First-principles data

Task: estimate the r2SCAN result for neutral interstitial tin (Sn_i) in trigonal Pb4Sn2S3Te3 (space group P3m1) (48 atoms per supercell).
Answer: largest shift of a host atom 1.581 Å